First-principles data

GGA-PBEsol gives interstitial B at the Σ5 (210)[001] symmetric tilt grain boundary in NiAl with the CsCl structure (one solute per 0.73 nm² of boundary area) (remark: not checked against measurements) a segregation energy at the most stable site, relative to an interstitial site in bulk NiAl (negative = favourable) of -3.13 eV.